Computed values

Formula; Symmetry; Case; Functional; Remark; Density of states within about 0.2 eV of the Fermi level [states/eV per atom]
AuCuIn8; C222, #21; (010)-oriented surface, 18.3 Å film; PBE; doubtful; 0.403
InSn; P4/mmm, #123; (110)-oriented surface, 7.0 Å film; PBEsol; -; 0.467
Ti2SiGe; P-6m2, #187; (010)-oriented surface, 5.2 Å film; r2SCAN; -; 0.721
niobium nitride; -; (11-20)-oriented slab, about 8 Å thick; r²SCAN+SOC; -; 0.391
CoAgSn2; Pmn21, #31; (100)-oriented surface, 3.9 Å film; PBE; -; 0.757
Si3CGe2; P3m1, #156; -; AM05; -; 0.129
PdNiGe2; Pmn21, #31; -; r2SCAN; -; 0.304
Pt2GeSi; Pmn21; (100) surface, 7.3 Å film; PW91; doubtful; 0.407
platinum digermanide; Pnnm, #58; (100)-oriented surface, 5.8 Å film; rSCAN; -; 0.542
Pb4SiGe; P4/mmm; (101) surface, 8.3 Å film; PW91; -; 0.597
indium(III) telluride; R-3m, #166; -; vdW-DF-cx; -; 0.277
AuCu; Pmmn; (100) surface, 5.6 Å film; PBE; -; 0.280
Ti2GeSi3; P2/c, #13; (001)-oriented surface, 8.6 Å film; PBEsol; -; 0.677
Si3GeSn2; P3m1; -; revPBE; doubtful; 0.060
TiGeSi; C2/c, #15; -; r2SCAN; -; 0.329
TiNbSiGe; Cm, #8; (010)-oriented surface, 7.2 Å film; PBE; -; 0.772